| Crystal | System | Theory | Remark | Nearest Ru neighbor distance of the Mn solute [angstrom] | Nearest Ni neighbor distance of the Mn solute [angstrom] | Nearest Al neighbor distance of the Mn solute [angstrom] | Mn solute charge from Bader analysis [e] | Hirshfeld spin moment of the Mn solute [μB] | Mn solute Voronoi volume [Å^3] |
|---|---|---|---|---|---|---|---|---|---|
| Mn substituting for Ni at the coincidence interface of NiAl(110) with Ru(0001) | most stable site, one solute atom per 0.93 nm², matched at 8:15 surface cells, rotated by 30°, Ru strained by -0.2% and -2.2% | r2SCAN meta-GGA | an idealized interface, with no sites tried inside the Ru | 2.39 | 2.44 | 2.53 | 0.10 | 3.38 | 13.4 |